* Si6C5Ge (Pm), neutral C vacancy (site 3 of 5), 24-atom cell: LDA average DOS within approximately ±0.4 eV of the Fermi level 0.124 states/eV per atom
* Bi2O2Te (bismuth oxytelluride) (I4/mmm), Li dopant on a Bi site, 1 of 10 replaced: HSE06 average DOS within approximately ±0.4 eV of the Fermi level 0.190 states/eV per atom
* TaNb2VN4 (P3m1): r2SCAN average DOS within approximately ±0.4 eV of the Fermi level 0.131 states/eV per atom
* MnFeCo2Ni4 (P4mm), Au dopant on a Ni site (next to 4 Co, 4 Fe and 4 Ni), 1 of 16 replaced: r2SCAN average DOS within approximately ±0.4 eV of the Fermi level 0.697 states/eV per atom, spin polarization near EF -54.14 %, M_tot per cell 49.98 μ_B, maximum spin magnetic moment on a single atom 3.579 μ_B
* ordered Hf2CSi0.5Ge0.5 (P-6m2), neutral Hf-site vacancy (site 2 of 2), 32-atom host supercell: HSE06 average DOS within approximately ±0.4 eV of the Fermi level 0.241 states/eV per atom
* Ta4V3 (P6/mmm): rev-vdW-DF2 average DOS within approximately ±0.4 eV of the Fermi level 1.056 states/eV per atom
* Cu4ZnSn (F-43m), As dopant on a Sn site, 1 of 4 replaced: r2SCAN+rVV10 average DOS within approximately ±0.4 eV of the Fermi level 0.227 states/eV per atom
* Au7Al3 (P63mc), neutral Al-on-Au antisite (12-fold site), 40-atom cell: r2SCAN+SOC average DOS within approximately ±0.4 eV of the Fermi level 0.285 states/eV per atom
* Sn7Ge4Si3 (Cm), Al dopant on a Ge site (next to 3 Ge and 1 Sn), 1 of 12 replaced: PBEsol average DOS within approximately ±0.4 eV of the Fermi level 0.135 states/eV per atom
* Pd3Ag7 (P-1), Zn dopant on an Ag site (site 3 of 4), 1 of 21 replaced: PBEsol average DOS within approximately ±0.4 eV of the Fermi level 0.308 states/eV per atom
* Ge2SiC (Pm): r2SCAN average DOS within approximately ±0.4 eV of the Fermi level 0.066 states/eV per atom
* VPt2Si3 (P-4m2): PBEsol average DOS within approximately ±0.4 eV of the Fermi level 0.600 states/eV per atom, spin polarization near EF 53.54 %, maximum spin magnetic moment on a single atom 0.705 μ_B
* Zr5Si4 (P63/mcm), Ge dopant on a Si site (13-fold site), 1 of 16 replaced: vdW-DF-cx average DOS within approximately ±0.4 eV of the Fermi level 0.526 states/eV per atom
* ScS3 (P21/m): rev-vdW-DF2 (remark: doubtful) average DOS within approximately ±0.4 eV of the Fermi level 0.193 states/eV per atom
* ordered SnS1.5Te0.5 (P3m1): mBEEF average DOS within approximately ±0.4 eV of the Fermi level 0.229 states/eV per atom
* Sr3NiAl3Ge2 (P-62m), Sn dopant on an Al site, 16.7% Sn doping: LDA average DOS within approximately ±0.4 eV of the Fermi level 0.413 states/eV per atom